First-principles data

Compound & Space group & System & Functional & Remark & Result \\
\hline
diffusion of the pair of substitutional Cu and a vacancy on Ni sites along the coincidence interface of NiAl(110) with Si-terminated 3C-SiC(111) & - & surface cell ratio 10:14, misorientation 10.9°, ε1 = 1.4% and ε2 = -0.6% in SiC & DFT-PBEsol & the same calculation in r2SCAN missed its lab check; an idealized interface & migration energy along [001] 3.11 eV \\
Sc-Al compound ScAl & Pm-3m, no. 221 & vacancy-mediated Pd diffusion, on the Al sublattice, in a pair with one Al vacancy & DFT-r2SCAN & not checked against measurements; the whole cell distorts, so it may depend on the cell's size; an upper bound; activation energies built on it missed their lab check & activation energy for migration in three dimensions 2.81 eV; highest transition-state energy among the impurity hops, referenced to the ground-state impurity–vacancy complex 2.43 eV \\
nickel silicide (NiSi2) & Fm-3m, no. 225 & In diffusing interstitially & RPBE on r2SCAN geometries & not checked against measurements & activation energy for migration in three dimensions 1.85 eV; solution energy at the highest saddle point, relative to bulk In 6.38 eV \\
diffusion of the O self-interstitial along the Σ13 (510)[001] symmetric tilt grain boundary in rock-salt MgO & - & charge state q = 0 & DD-PBE0 & the same calculation in r2SCAN missed its lab check & migration energy along [1-50] 3.33 eV \\
diffusion of the pair of substitutional Zn and a vacancy on Ni sites along the Σ3 (111)[1-10] symmetric tilt grain boundary in CsCl-type NiAl & - & - & RPBE & not checked against measurements; a lower path may exist & migration energy along [1-10] 2.26 eV; migration energy along [11-2] 2.26 eV; migration barrier along the easiest direction, referenced to bulk -0.15 eV; migration barrier in the easiest direction minus the bulk's, plus the segregation energy -0.80 eV \\
titanium nitride (TiN) & Fm-3m, no. 225 & vacancy-mediated Ir diffusion, on the N sublattice, in a pair with one N vacancy & DFT-r2SCAN & not checked against measurements; activation energies built on it missed their lab check & activation energy for migration in three dimensions 3.27 eV; highest transition-state energy among the impurity hops, referenced to the ground-state impurity–vacancy complex 1.19 eV \\
diffusion of the pair of substitutional S and a vacancy on Si sites along the (103)[010] symmetric tilt grain boundary in C11b MoSi2 & - & - & DFT-r2SCAN & not checked against measurements & migration energy along [010] 2.11 eV; migration energy along [-301] 2.52 eV; migration barrier along the easiest direction, referenced to bulk 0.96 eV; migration barrier in the easiest direction minus the bulk's, plus the segregation energy -0.45 eV \\
diffusion of the pair of substitutional Ti and a vacancy on Rh sites along the Σ5 (310)[001] symmetric tilt grain boundary in CsCl-type RhAl & - & - & RPBE & not checked against measurements; a path might leave an antisite behind; may depend on the cell's width & migration energy along [1-30] 4.19 eV \\
tungsten carbide (W2C) & P-31m, no. 162 & Rh diffusing interstitially & PBEsol on r2SCAN geometries & not checked against measurements & migration barrier within the (001) plane 1.50 eV; activation energy for migration in three dimensions 2.69 eV; solution energy at the highest saddle point, relative to bulk Rh 5.52 eV \\
niobium silicide (NbSi2) & P6222, no. 180 & vacancy-mediated Cd diffusion, on the Si sublattice, in a pair with one Si vacancy & PBEsol on r2SCAN geometries & not checked against measurements; activation energies built on it missed their lab check & migration energy along [001] 0.96 eV; upper limit on the migration energy for diffusion in all three dimensions 1.00 eV; highest transition-state energy among the impurity hops, referenced to the ground-state impurity–vacancy complex 0.55 eV \\
Ni-Al compound Ni2Al3 & P-3m1, no. 164 & vacancy-mediated Au diffusion, on the Ni sublattice, in a pair with one Ni vacancy & PBEsol on r2SCAN geometries & not checked against measurements; the whole cell distorts, so it may depend on the cell's size; an upper bound; activation energies built on it missed their lab check & migration energy along [001] 2.73 eV; upper limit on the migration energy for diffusion in all three dimensions 2.88 eV; highest transition-state energy among the impurity hops, referenced to the ground-state impurity–vacancy complex 2.47 eV \\
nickel silicide (NiSi) & Pnma, no. 62 & vacancy-mediated Ir diffusion, starting pair Ir_Si–V_Si, lowest pair with Ir at Ni's site, cell axes with b < a < c & RPBE on r2SCAN geometries & not checked against measurements; activation energies built on it missed their lab check & migration energy along [010] 1.48 eV; upper-bound migration barrier for diffusion in the (100) plane 1.71 eV; upper limit on the migration energy for diffusion in all three dimensions 1.97 eV; highest transition-state energy among the impurity hops, referenced to the ground-state impurity–vacancy complex 1.48 eV \\